{"formula": "ordered Al0.5In0.5N", "sg": "P-4m2, No. 115", "case": "[100] axis strained uniaxially by +1%", "xc": "r²SCAN+D3(BJ)", "remark": "without LO-TO splitting", "highest Γ-point phonon frequency [cm⁻¹]": 648}
{"formula": "IrMgRhTi", "sg": "F-43m, No. 216", "xc": "SevenNet-l3i5 (machine-learned potential)", "remark": "without LO-TO splitting", "highest Γ-point phonon frequency [cm⁻¹]": 288}